Calculated properties

compound & space group & system & functional & remark & result & experimental value \\
\hline
In$_6$AlSb$_7$ & Imm2 & neutral aluminum interstitial, supercell size: 28 atoms, reference: pure elements & TM & doubtful: it includes the strain energy of another functional's geometry & formation energy 1.91 eV & - \\
WMo$_2$C$_3$ & P-62m & neutral molybdenum-on-tungsten antisite defect, periodic cell with 36 atoms & SCAN+rVV10 & - & density of states within about 0.4 eV of the Fermi level 0.198 states/eV per atom & - \\
Ga$_8$P$_3$As$_5$ & R3m & neutral missing arsenic atom (site 3 of 5), supercell size: 48 atoms, reference: pure elements & hybrid DFT (HSE06) & doubtful: it includes the strain energy of another functional's geometry & formation energy 3.73 eV & - \\
filled skutterudite BaOs$_4$Sb$_{12}$ & - & neutral missing antimony atom, periodic cell with 34 atoms & DFT-PBEsol & - & density of states within about 0.4 eV of the Fermi level 0.546 states/eV per atom & - \\
PdSeI$_2$ & P-1 & - & MACE-MPA-0+D3(BJ) (machine-learned potential) & - & bulk modulus 22 GPa & - \\
Ca$_3$Cu$_4$ & R-3 & silver at the copper position (site 1 of 3), substitution level 1/16 & hybrid DFT (HSE06) & doubtful: it includes the strain energy of another functional's geometry & substitution energy -0.31 eV & - \\
Pd$_4$Cu$_5$ & Immm & neutral missing palladium atom, periodic cell with 27 atoms & DFT-PBEsol & - & density of states within about 0.4 eV of the Fermi level 0.615 states/eV per atom & - \\
MnAuO$_3$ & P-1 & - & GAM & not the ground state & largest spin moment on one atom 3.772 μB & - \\
Pd3In & Pm-3m & Ru substituting for In, 1 in 8 & HISS & doubtful & net spin moment of the cell 3.281 μB & - \\
Fe$_3$Si$_4$ & C2/m & (010) surface, 3.6 Å thick film & HISS & - & work function 4.39 eV & - \\
Sr$_2$CuNi$_3$Sb$_4$ & C222 & cobalt at the nickel position (5-fold site), substitution level 1/9 & DFT (r2SCAN) & - & substitution energy 0.66 eV & - \\
Mg$_8$LaSb$_6$ & R-3 & (10-11) surface, 13.3 Å thick film & DFT-PBEsol & - & work function 3.83 eV & - \\
InAt3 & C2/m & - & r²SCAN+D3(BJ) & - & theoretical smallest direct gap 1.334 eV & - \\
Co$_2$AsTe$_2$ & P6$_3$/mmc & nanosheet, 1-layer-thick film & HSE06+D3(BJ) & - & density of states within about 0.2 eV of the Fermi level 0.159 states/eV per atom & - \\
In$_5$N$_3$As$_2$ & R-3m & - & DFT-PBEsol & - & elastic constant C33 145.8 GPa; elastic constant C44 51.51 GPa; Poisson's ratio (Hill average) 0.346; longitudinal speed of sound in a polycrystal 4.525 km/s; transverse speed of sound in a polycrystal 2.196 km/s; elastic Debye temperature 289.6 K & - \\
Ta5WPt2 & P-4m2 & - & DFT-PBEsol & - & density of states within about 0.4 eV of the Fermi level 0.980 states/eV per atom; energy of mixing from W3Pt and Ta3Pt in the Pm-3n structure -0.447 meV/atom & - \\
Ca$_2$AlGeP & P2$_1$/m & mercury at the aluminum position, doped with 12.5% mercury & DFT-PBEsol & - & theoretical gap between filled and empty levels 0.000 eV & - \\
tetragonal SrHfO3 & I4/mcm & Lu substituting for Sr, 1 in 6 & AM05 & - & theoretical widest gap near the Fermi level 4.217 eV; theoretical gap between filled and empty levels 0.000 eV & undoped SrHfO3 (cubic perovskite, Pm-3m): band gap = 6.1 eV \\
monoclinic K2CdGeSeS3 & Cm, no. 8 & - & hybrid DFT (HSE06) & - & volume 26.1 Å³/atom & - \\
HfZrPtAu & P4mm & - & hybrid DFT (HSE06) & - & theoretical band gap 0.00 eV & - \\
Ba$_3$Mg$_2$ & P4/mmm & (101) surface, 8.4 Å thick film & hybrid DFT (HSE06) & - & theoretical band gap 0.00 eV & - \\
Sr$_3$Al$_3$SiGeNbO$_{14}$ & P3 & - & hybrid DFT (HSE06) & - & theoretical band gap 5.61 eV & - \\
TaNb$_3$C$_2$ & Pmn2$_1$ & (100) surface, 9.2 Å thick film & DFT (r2SCAN) & - & density of states within about 0.2 eV of the Fermi level 0.520 states/eV per atom & - \\
CoCuSn$_2$ & P-6m2 & neutral missing tin atom (next to 6 Co), periodic cell with 32 atoms & DFT (LDA) & - & density of states within about 0.4 eV of the Fermi level 0.786 states/eV per atom & - \\
Fe$_3$Co$_2$ & P4/mmm & - & DFT (r2SCAN) & - & net magnetic moment 2.42 μB/atom & - \\
inverse perovskite Ba$_3$SiO & - & (001) surface, 7.4 Å thick film & hybrid DFT (HSE06) & - & electron affinity 1.40 eV & - \\
CuAsSe$_2$ & Pna2$_1$ & (100) surface, 3.8 Å thick film & hybrid DFT (HSE06) & - & ionization energy 5.80 eV & - \\
Ba$_3$RhC$_3$N$_3$ & P6$_3$/m & - & hybrid DFT (HSE06) & - & theoretical smallest direct gap 1.541 eV & - \\
Zr$_4$Os & P-1 & - & hybrid DFT (HSE06) & - & theoretical band gap 0.00 eV & - \\
TaTi$_3$C$_4$ & Cmmm & scandium at the titanium position (site 1 of 2), substitution level 1/12 & vdW-DF2 & - & density of states within about 0.4 eV of the Fermi level 0.221 states/eV per atom & - \\
ZrGaAl & Pnma & - & hybrid DFT (HSE06) & - & density of states within about 0.4 eV of the Fermi level 0.217 states/eV per atom & - \\
Ni3C & R-3c & Cl substituting for C, 1 in 8 & DFT-PBEsol & - & substitution energy 2.46 eV & - \\